We ran GGA-PBEsol on La2Cu2GeSi (#99) (on the lattice of La2Ru2GeSi) and found that its resistivity times mean free path, ρλ (along c) is 73.53 10⁻¹⁶ Ω m².
When RbLi2Sb (R3m) is calculated with HSE, the calculated band gap is 0.88 eV.
When Na4Be4As3P (#107) is calculated with r²SCAN, the volume is 16.9 Å³ per atom.
We ran HSE on NiTa7 (P4/mmm) and found that its density of states within about 0.2 eV of the Fermi level is 0.592 states/eV per atom.
We ran MS1 on Cd2Mg2SeTe3 (#160) and found that its formation energy is -0.77 eV per atom.
We ran GGA-PBEsol on Zr2ScAl9 (#164) and found that its volume is 16.9 Å³ per atom.
We ran GGA-PBEsol on Sr4Mg2BiAsSb2 (#6) and found that its bulk modulus is 33 GPa.
We ran HSE on Ga4P3N (#160) (remark: doubtful: it includes the strain energy of another functional's geometry) and found that its formation energy is -0.32 eV per atom.